| Crystal | Symmetry | System | Functional | Remark | Result |
|---|---|---|---|---|---|
| B1 yttrium nitride | - | substitutional palladium on the yttrium site (PdY), 1 in 16 | DFT (r2SCAN) | - | cell parameter a 4.869 angstrom; average bond length at the dopant site (6 nearest neighbors) 2.474 angstrom; change in cell volume per atom -1.643 % |
| tetragonal RuB (ruthenium monoboride) | I41md, No. 109 | (110)-oriented surface, 6.0 Å film | optPBE-vdW | - | density of states within about 0.2 eV of the Fermi energy 0.769 states/eV per atom |
| orthorhombic In2AlN2As(100) surface | Imm2, No. 44 | 3.7 Å film | SOGGA | - | CBM depth below vacuum 3.47 eV |
| tetragonal Sr2AgZn4Ga3 | P-4m2, No. 115 | - | hybrid DFT (HSE06) | - | density of states within about 0.4 eV of the Fermi energy 0.345 states/eV per atom |
| tetragonal Sr2MnRh4Sb3 | P-4m2, No. 115 | - | DFT (PBEsol) | not the ground state | K0 108 GPa |
| rhombohedral NiCuAl2(11-20) surface | R3m, No. 160 | 4.1 Å film | SOGGA | - | work function φ 4.30 eV |
| trigonal PtCu2Al2 | P3m1, No. 156 | - | DFT (PBEsol) | - | stiffness matrix element C33 291.0 GPa; stiffness matrix element C44 48.37 GPa; Poisson's ratio νH in the Hill approximation 0.320; polycrystalline longitudinal elastic wave velocity vl 5.009 km s⁻¹; isotropic aggregate VS 2.578 km s⁻¹; Debye characteristic temperature from elastic data 352.3 K |
| tetragonal Co2NiAl5(100) surface | I4mm, No. 107 | 9.9 Å film | HSE12 | - | density of states within about 0.2 eV of the Fermi energy 0.240 states/eV per atom |
| tetragonal BaLaRu2Ge2 | P4mm, No. 99 | substitutional silver on the ruthenium site (AgRu), 1 in 8 | r2SCAN+rVV10 | - | energy of substitution 1.09 eV |
| Ga2Se3 | I41md | Sb substituting for Se (3-fold site), 1 in 24 | DFT (PBEsol) | - | energy of substitution 1.83 eV |
| Mg3Sc3CuGe2 | P-62m | (10-10) surface, 6.0 Å film | DFT (PBEsol) | - | surface energy 1.40 J/m^2 |
| LaAuSi | Cmcm | - | DFT (r2SCAN) | - | calculated bandgap energy 0.00 eV |
| cubic TiNb2Mo(110) surface | Fm-3m, No. 225 | 11.3 Å film | HISS | doubtful | density of states within about 0.2 eV of the Fermi energy 1.075 states/eV per atom |
| trigonal ordered Hf0.5Ti1.5BiP(11-20) surface | P3m1, No. 156 | 7.3 Å film | r2SCAN+D3(BJ)+SOC | doubtful: it includes the strain energy of another functional's geometry | surface energy 1.74 J/m^2 |
| trigonal ordered ZnS0.25Te0.75 | P3m1, No. 156 | substitutional bismuth on the tellurium site (BiTe) (site 2 of 3), 1 in 12 | DFT (PBEsol) | - | energy of substitution 1.74 eV |
| rhombohedral In4Al3P7 | R3m, No. 160 | neutral phosphorus vacancy (VP) (site 5 of 7), 42-atom cell | DFT (r2SCAN) | - | average displacement of first-nearest-neighbor atoms away from the defect site -0.304 angstrom; largest host-atom relaxation distance 0.482 angstrom |